DFT results

| Formula | Space group | Case | Method | D(E) averaged from about 0.2 eV below to about 0.2 eV above E_F [states/eV per atom] |
|---|---|---|---|---|
| SrIn5 | P6/mmm | (10-10) surface, 17.9 Å film | r²SCAN | 0.559 |